Simulation summary

ferroelectric orthorhombic HfO₂, Oᵢ defect, charge -1, spin 1/2, about C1 symmetry, nucleus: O with 3 Hf at 2.03 to 2.18 Å, 2.37 Å from the atom with the most spin | HSE06 hybrid DFT (remark: this charge is never the stable one; the electron may be partly the host's own) | principal ¹⁷O hyperfine value (smallest in size) -0.78 MHz | principal ¹⁷O hyperfine value (middle in size) -0.92 MHz | principal ¹⁷O hyperfine value (largest in size) -10.2 MHz | core-polarization part of the isotropic ¹⁷O hyperfine coupling 2.29 MHz
alpha-quartz SiO₂, C_O-As_Si complex, charge 0, spin 1/2, about C1 symmetry, nucleus: O with 1 Si at 1.61 Å and 1 As at 1.79 Å, 2.67 Å from the atom with the most spin | HSE06 hybrid DFT | principal ¹⁷O hyperfine value (smallest in size) -9.49 MHz | principal ¹⁷O hyperfine value (middle in size) -10.3 MHz | principal ¹⁷O hyperfine value (largest in size) -19.3 MHz | core-polarization part of the isotropic ¹⁷O hyperfine coupling 1.99 MHz
α-Al₂O₃, Wᵢ defect, charge +1, spin 1/2, about Ci symmetry, nucleus: O with 4 Al at 1.87 to 2.20 Å and 1 W at 2.13 Å, 2.13 Å from the atom with the most spin, mean of 2 alike | HSE06 hybrid DFT | principal ¹⁷O hyperfine value (smallest in size) 5.19 MHz | principal ¹⁷O hyperfine value (middle in size) -6.57 MHz | principal ¹⁷O hyperfine value (largest in size) 7.06 MHz | core-polarization part of the isotropic ¹⁷O hyperfine coupling 1.78 MHz